DFT results

At the r²SCAN with semicore states level, an O atom (bonded to 2 In and 2 Zn at 1.97 to 2.26 Å) in amorphous mixed oxide of indium, gallium and zinc in the atomic proportions 1:3:2 (non-defective cell, melt-quench realization 7) (remark: such values missed their lab check; a learned potential made the glass; the sign means little, as η is near 1) shows a ¹⁷O quadrupolar coupling constant C_Q of 1.40 MHz.
At the HSE06 on r²SCAN geometries level, a Ga atom (bonded to 4 O; 3.77 Å from the defect) at an O vacancy holding two H (charge 0; as two H on metals; the missing O was bonded to 1 In and 2 Ga; nearest metals Ga at 1.9 Å, Ga at 2.0 Å, In at 2.2 Å, In at 3.5 Å and Ga at 3.7 Å) in a-InGaO (In:Ga = 1:1) (remark: such values missed their lab check; a learned potential made the glass) shows a ⁷¹Ga quadrupolar coupling constant C_Q of -22.4 MHz.
According to RPBE//r²SCAN+rVV10, the reaction Si2H6(g) → SiH3* + SiH3* (dissociative adsorption) at the two atoms of one dimer (bare Ge and bare Ge) on otherwise H-covered Si0.5Ge0.5(001)-2×1, strained to the lattice of Si (−2.0%) (2.36 nm² cell) (remark: r2SCAN+rVV10 missed its lab check on barriers; one random arrangement of the alloy) has a ΔE‡ (from the adsorbed state) of 0.61 eV, a transition state energy with respect to the isolated reactants of 0.95 eV, an E_a,rev of 2.12 eV and an overall energy barrier (largest rise from any state to a later one) of 0.95 eV.
At the r²SCAN + T-matrix and Boltzmann transport level, the point defect Ti_Ga in β-gallium(III) oxide (space group C2/m) (octahedrally coordinated Ga site, q = +1, defect density 1e20 cm⁻³, without phonon-carrier scattering, orientation-averaged) (remark: this method missed its lab check on dopants that give free carriers; the defect's scattering is probably a little low; the change in the bonds probably reaches beyond the atoms calculated) shows a 300 K lattice thermal conductivity with phonon MFPs boundary-limited to 20 nm of 5.89 W/(m K), a 300 K lattice thermal conductivity with phonon MFPs boundary-limited to 100 nm of 9.69 W/(m K) and a 300 K lattice thermal conductivity with phonon MFPs boundary-limited to 1000 nm of 14.8 W/(m K).
At the r²SCAN on HSE06 geometries level, the point defect Si_Hf in hafnon (hafnium silicate) (charge -1, spin 1/2, about C1 symmetry, nucleus: O with 2 Si at 1.67 to 1.78 Å and 1 Hf at 2.22 Å, 1.78 Å from the atom with the most spin) shows a C_Q(¹⁷O) of 4.16 MHz and a spin-up minus spin-down electron count in the atom's Voronoi cell of 0.030 electrons.
According to DD-PBE0 on HSE06 geometries, the (N_O + V_O) complex in sinoite (disilicon dinitride oxide) (charge +2, spin 1/2, about Cs symmetry, nucleus: Si with 1 O at 1.61 Å and 3 N at 1.70 to 1.75 Å, 4.18 Å from the atom with the most spin, mean of 2 alike) has a spin-up minus spin-down electron count in the atom's Voronoi cell of 0.003 electrons.
At the PBE0-D3(BJ)//ωB97X-D3(BJ) level, the gas-phase dissociative electron attachment e⁻ + Bi(OMe)3 → Bi(OMe)2 + OCH3⁻ (remark: not checked against measurements) shows a thermodynamic threshold energy at 0 K of 1.24 eV.
At the r²SCAN+rVV10 level, an inhibitor layer of ethanol (bound by EtOH → C2H5O* + ½ H2) on Mo (110), bare (1.54 nm² supercell, coverage of 0.7 molecules/nm²) shows a work function φ of 4.31 eV.